## TiO2(B), [010] axis strained uniaxially by -2%
GFN1-xTB (tight binding) results
remark: doubtful
electron effective mass: 2.41 electron masses
lab value: unstrained TiO2 (anatase, I41/amd): electron mass 1 m_e (smallest effective mass, slightly oxygen-deficient)

## ScGa4Al3N8 (space group Pm, no. 6)
LDA results
electron effective mass: 0.26 electron masses

## GeSi2 (space group Cm), at 4 GPa
AM05 results
remark: doubtful
electron effective mass: 0.28 electron masses

## HfSiC2 (space group P63mc, no. 186)
vdW-DF-cx results
electron effective mass: 0.34 electron masses

## h-BN (space group P63/mmc, no. 194)
r2SCAN results
electron effective mass: 0.55 electron masses

## GaTe, two-dimensional structure, +6% in-plane uniaxial strain perpendicular to the shortest lattice vector
WC results
electron effective mass: 0.11 electron masses

## In6PAs5 (space group P3m1)
r2SCAN results
remark: doubtful: the gap is so narrow that the bands may be inverted
electron effective mass: 0.02 electron masses

## MnS (space group Cmc21, no. 36), [100] axis strained uniaxially by +0.75%
LDA results
remark: doubtful
electron effective mass: 1.28 electron masses

## TiSiO4 (space group C2, no. 5)
RPBE results
remark: doubtful
electron effective mass: 6.06 electron masses

## InAlO3 (space group Cc, no. 9), [010] axis strained uniaxially by +3%
PBE results
electron effective mass: 0.38 electron masses

## ordered Ga0.75Al0.25Sb (space group Pmm2, no. 25), [010] axis strained uniaxially by -0.75%
mBJ results
electron effective mass: 0.15 electron masses

## TiBr4 (space group C2/c, no. 15), +1.2% (001) biaxial strain
r2SCAN+D3(BJ) results
electron effective mass: 4.19 electron masses

## ScGaO3 (space group R32, no. 155)
PBEsol results
electron effective mass: 0.41 electron masses

## ordered Sn0.75Ge0.25O2 (space group Cmmm, no. 65), [010] axis strained uniaxially by +2%
PBEsol results
electron effective mass: 0.18 electron masses

## ordered AlP0.25As0.75 (space group Cm, no. 8)
PW91 results
remark: doubtful
electron effective mass: 0.32 electron masses

## TaNb2VO10 (space group Pm, no. 6), [100] axis strained uniaxially by +0.75%
r2SCAN+D3(BJ) results
remark: doubtful
electron effective mass: 1.45 electron masses

## LuBiAl2O6 (space group P4/mmm, no. 123)
r2SCAN results
electron effective mass: 0.36 electron masses

## In4AlP3As2 (space group R3m), -1.6% biaxial strain in the (0001) plane
PBE results
remark: doubtful: the gap is so narrow that the bands may be inverted
electron effective mass: 0.04 electron masses

## Ba2SrTi3O9 (space group Cmmm, no. 65), +1.6% [100] uniaxial strain, lateral dimensions fixed
r2SCAN results
remark: doubtful: the result may have an error that comes from the set-up or the analysis
electron effective mass: 0.64 electron masses

## ZrSiC2 (space group P63mc, no. 186)
PBE results
electron effective mass: 0.47 electron masses

## ordered Sn0.5Si0.5O2 (space group C2, no. 5), at 4 gigapascals
r2SCAN results
electron effective mass: 0.54 electron masses

## WMo3O12 (space group Pm), +0.75% biaxial strain in the (001) plane
rev-vdW-DF2 results
electron effective mass: 0.98 electron masses

## ordered WSe1.5Te0.5 (space group Imm2, no. 44), -3.6% (010) biaxial strain
PBE+D3(BJ) results
remark: doubtful
electron effective mass: 0.35 electron masses

## ZnPtO3 (space group Cmcm)
RPBE results
electron effective mass: 1.02 electron masses

## ordered Ga0.5Al0.5As (space group P3m1, no. 156), -1.5% (0001) biaxial strain
PBEsol results
electron effective mass: 0.07 electron masses

## Bi2S2ICl (space group Pmn21)
PBE+D3(BJ) results
electron effective mass: 0.38 electron masses

## MgO (space group Fm-3m), +2.4% biaxial strain in the (001) plane
GLLB-SC results
electron effective mass: 0.40 electron masses

## KV2O5 (space group Pmmn, no. 59)
PBE results
remark: doubtful
electron effective mass: 2.34 electron masses

## Pb3Zn2S3Se2 (space group R3m, no. 160), in the Cd3Zn2S3Se2 lattice
revTPSS results
remark: doubtful: a control may not isolate what it is meant to, or may not be quite as described
electron effective mass: 0.54 electron masses

## MoWSSe3 (space group P3m1, no. 156), [0001] axis strained uniaxially by +1.5%
GFN1-xTB (tight binding) results
remark: doubtful: it relaxed to a cell whose proportions differ from the given one's by over 8%
electron effective mass: 0.93 electron masses

## BaSrHfPbO6 (space group F-43m, no. 216)
PBEsol results
electron effective mass: 0.31 electron masses

## GeO2 (space group C2221, no. 20)
PBEsol results
electron effective mass: 0.50 electron masses